Computed values

4H-SiC (space group P63mc), V_C-Ge_Si associate, most stable geometry for each charge state by DD-r²SCAN (remark: not checked against measurements) -> relaxation volume of the defect with charge 0 0.6 Å3, dE_f/dε for biaxial strain in the (001) plane, tension positive, q = 0 1 meV/%, lowest slope of formation energy vs. tensile strain among defect orientations, uniaxial stress along [100], charge 0 -57 meV/%, highest slope of formation energy vs. tensile strain among defect orientations, uniaxial stress along [100], charge 0 116 meV/%
cubic Mo3Si (space group Pm-3n), S bound to the Si vacancy, sulfur with 12 Mo in its first coordination shell by r2SCAN meta-GGA (remark: rough, from a coarse k-mesh) -> relaxation volume -0.8 Å3
monoclinic Ga2O3, Fe_Ga-C_O associate, most stable geometry for each charge state by HSE06 hybrid DFT (remark: not checked against measurements) -> relaxation volume (charge state +1, electron reservoir at the VBM) 5.9 Å3, defect relaxation volume in charge state +1 at E_F = E_CBM 13.4 Å3
HfSiO4 (space group I41/amd), B on Si's site next to F on O's site, in its lowest form at each charge by DD-r²SCAN (remark: not checked against measurements) -> relaxation volume of the defect with charge 0 -3.9 Å3, dE_f/dε for biaxial strain in the (001) plane, tension positive, q = 0 47 meV/%, lowest slope of formation energy vs. tensile strain among defect orientations, uniaxial stress along [100], charge 0 -13 meV/%, highest slope of formation energy vs. tensile strain among defect orientations, uniaxial stress along [100], charge 0 57 meV/%
wurtzite ZnO (space group P63mc), Re on Zn's site, in its lowest form at each charge by HSE06 hybrid DFT (remark: not checked against measurements) -> relaxation volume (charge state +2, electron reservoir at the VBM) 12.2 Å3, defect relaxation volume in charge state +2 at E_F = E_CBM 17.4 Å3, dE_f/dε_∥ ((001) biaxial strain, tension positive, charge state +2, E_F = E_VBM) -205 meV/%, strain derivative of the defect formation energy for uniaxial stress along [100] (tensile strain positive), charge state +2, E_F at the VBM, minimum over defect orientations -82 meV/%, maximum strain derivative of the defect formation energy over orientations, uniaxial tension along [100], charge state +2, Fermi level at the VBM -9 meV/%
cubic BAs, N_i defect, ground-state configuration along the migration path by GGA-PBEsol (remark: not checked against measurements) -> relaxation volume (charge state +1, electron reservoir at the VBM) 12.8 Å3, defect relaxation volume in charge state +1 at E_F = E_CBM 11.6 Å3
Ag (space group Fm-3m), Cr on Ag's site next to a vacancy of Ag, in the lowest form on its migration path by r2SCAN meta-GGA (remark: a rival form or path lies close; the same calculation in PBEsol missed its lab check) -> relaxation volume -6.3 Å3
monoclinic HfO2, Ta_Hf-Sc_Hf associate, most stable geometry for each charge state by HSE06 hybrid DFT (remark: not checked against measurements) -> relaxation volume (charge state +1, electron reservoir at the VBM) -3.3 Å3, defect relaxation volume in charge state +1 at E_F = E_CBM -3.2 Å3
monoclinic ZrO2 (space group P21/c), Al on Zr's site next to Al on Zr's site, in its lowest form at each charge by HSE06 hybrid DFT (remark: not checked against measurements) -> relaxation volume of the defect with charge 0 -8.8 Å3, dE_f/dε for biaxial strain in the (001) plane, tension positive, q = 0 363 meV/%, formation energy change per unit tensile strain under [100] uniaxial stress, defect charge 0 78 meV/%
zinc blende CdTe, W_Cd defect, most stable geometry for each charge state by r2SCAN meta-GGA (remark: not checked against measurements) -> relaxation volume of the defect with charge 0 -6.6 Å3, biaxial strain coefficient of the defect formation energy ((001) plane, tensile positive), lowest value over all orientations, charge state 0 -46 meV/%, (dE_f/dε_∥)_max over orientations, (001) biaxial strain, tension positive, q = 0 40 meV/%, lowest slope of formation energy vs. tensile strain among defect orientations, uniaxial stress along [110], charge 0 -23 meV/%, highest slope of formation energy vs. tensile strain among defect orientations, uniaxial stress along [110], charge 0 20 meV/%
rock salt TaC, Rh_Ta defect by GGA-PBEsol (remark: not checked against measurements) -> relaxation volume -1.0 Å3, biaxial strain coefficient of the formation energy, (001) plane, tensile strain positive 34 meV/%, ∂E_form/∂ε for [100] uniaxial loading with free lateral relaxation, tensile strain positive 15 meV/%
wurtzite GaN (space group P63mc), Mn_Ga-Ca_Ga associate, most stable geometry for each charge state by DD-r²SCAN (remark: not checked against measurements) -> relaxation volume (charge state -1, electron reservoir at the VBM) 12.4 Å3, defect relaxation volume in charge state -1 at E_F = E_CBM 6.4 Å3, dE_f/dε_∥ ((001) biaxial strain, tension positive, charge state -1, E_F = E_VBM) -303 meV/%, strain derivative of the defect formation energy for uniaxial stress along [100] (tensile strain positive), charge state -1, E_F at the VBM, minimum over defect orientations -111 meV/%, maximum strain derivative of the defect formation energy over orientations, uniaxial tension along [100], charge state -1, Fermi level at the VBM -97 meV/%
orthorhombic IrSi (space group Pnma), iodine interstitial migration, at rest I takes a site of Si and pushes that atom out, at the highest saddle for diffusion within the (100) plane, I next to 2 Ir and 5 Si, host Ir/Si displaced off the lattice sites by r2SCAN meta-GGA (remark: rough, from a coarse k-mesh) -> relaxation volume 32.7 Å3
theta-Al2O3 (space group C2/m), interstitial Zr, in the lowest form on its migration path by GGA-PBEsol (remark: a rival form or path lies close; not checked against measurements) -> relaxation volume (charge state +2, electron reservoir at the VBM) 24.4 Å3, defect relaxation volume in charge state +2 at E_F = E_CBM 38.8 Å3
Si-I, Ni_i-Zn_Si associate, most stable geometry for each charge state by HSE06 hybrid DFT -> relaxation volume (charge state -1, electron reservoir at the VBM) 8.6 Å3, defect relaxation volume in charge state -1 at E_F = E_CBM 11.4 Å3, (dE_f/dε_∥)_min over orientations, (001) biaxial strain, tension positive, q = -1, E_F = E_VBM -78 meV/%, max. slope of formation energy vs. (001) biaxial tensile strain across orientational variants of the defect, q = -1, E_F = VBM -43 meV/%, strain derivative of the defect formation energy for uniaxial stress along [110] (tensile strain positive), charge state -1, E_F at the VBM, minimum over defect orientations -53 meV/%, maximum strain derivative of the defect formation energy over orientations, uniaxial tension along [110], charge state -1, Fermi level at the VBM 13 meV/%
zinc-blende GaAs (space group F-43m), Bi on Ga's site, in its lowest form at each charge by HSE06 hybrid DFT -> relaxation volume of the defect with charge 0 23.6 Å3, dE_f/dε for biaxial strain in the (001) plane, tension positive, q = 0 -122 meV/%, formation energy change per unit tensile strain under [110] uniaxial stress, defect charge 0 -60 meV/%
ZnTe (space group F-43m), Ni on Zn's site, in its lowest form at each charge by HSE06 hybrid DFT (remark: not checked against measurements) -> relaxation volume of the defect with charge 0 -3.6 Å3, dE_f/dε for biaxial strain in the (001) plane, tension positive, q = 0 10 meV/%, lowest slope of formation energy vs. tensile strain among defect orientations, uniaxial stress along [110], charge 0 -4 meV/%, highest slope of formation energy vs. tensile strain among defect orientations, uniaxial stress along [110], charge 0 14 meV/%
hexagonal La2O3 (space group P-3m1), Hf on La's site next to interstitial O, in its lowest form at each charge by HSEsol (remark: not checked against measurements) -> relaxation volume (charge state +2, electron reservoir at the VBM) 7.1 Å3, defect relaxation volume in charge state +2 at E_F = E_CBM 7.4 Å3
HfZrO4 (space group Pc), H_i-Y_Zr associate, ordered alloy, lowest-energy configuration for each charge state by HSE06 hybrid DFT (remark: not checked against measurements) -> relaxation volume (charge state -2, electron reservoir at the VBM) 9.0 Å3, defect relaxation volume in charge state -2 at E_F = E_CBM 5.5 Å3, dE_f/dε_∥ ((001) biaxial strain, tension positive, charge state -2, E_F = E_VBM) -77 meV/%, strain derivative of the defect formation energy under uniaxial tension along [100], charge state -2, Fermi level at the VBM 28 meV/%
2H-AlN, Zn_Al-Ca_Al associate, most stable geometry for each charge state by HSE06 hybrid DFT (remark: not checked against measurements) -> relaxation volume (charge state -1, electron reservoir at the VBM) 15.9 Å3, defect relaxation volume in charge state -1 at E_F = E_CBM 8.9 Å3, dE_f/dε_∥ ((001) biaxial strain, tension positive, charge state -1, E_F = E_VBM) -477 meV/%, strain derivative of the defect formation energy under uniaxial tension along [100], charge state -1, Fermi level at the VBM -169 meV/%
diamond (C), Ge_C-B_C associate, most stable geometry for each charge state by r2SCAN meta-GGA -> relaxation volume of the defect with charge 0 12.4 Å3, dE_f/dε for biaxial strain in the (001) plane, tension positive, q = 0 -621 meV/%, lowest slope of formation energy vs. tensile strain among defect orientations, uniaxial stress along [110], charge 0 -344 meV/%, highest slope of formation energy vs. tensile strain among defect orientations, uniaxial stress along [110], charge 0 -268 meV/%
RuAl (space group Pm-3m), rearranged defect that began as N on Al's site by r2SCAN meta-GGA (remark: a host atom left its site as it relaxed) -> ΔV_rel, 216-site supercell 7.0 Å3, minimum interatomic distance between the defect atom and Al 1.87 Å, distance between the N defect atom and the centre of its original site 1.52 Å, Bader net charge of the nitrogen atom forming the defect -1.37 e
hexagonal Ti2AlN (space group P63/mmc), boron interstitial migration, rate-limiting transition state for 3D diffusion, B adjacent to 2 N by r2SCAN meta-GGA (remark: rough, from a coarse k-mesh) -> relaxation volume 8.9 Å3
C-type Sc2O3, H_i-Zr_Sc associate, most stable geometry for each charge state by HSE06 hybrid DFT (remark: the pair may not be bound; not checked against measurements) -> relaxation volume (charge state +2, electron reservoir at the VBM) 5.0 Å3, defect relaxation volume in charge state +2 at E_F = E_CBM 7.6 Å3, (dE_f/dε_∥)_min over orientations, (001) biaxial strain, tension positive, q = +2, E_F = E_VBM -87 meV/%, max. slope of formation energy vs. (001) biaxial tensile strain across orientational variants of the defect, q = +2, E_F = VBM -23 meV/%, strain derivative of the defect formation energy for uniaxial stress along [110] (tensile strain positive), charge state +2, E_F at the VBM, minimum over defect orientations -42 meV/%, maximum strain derivative of the defect formation energy over orientations, uniaxial tension along [110], charge state +2, Fermi level at the VBM 4 meV/%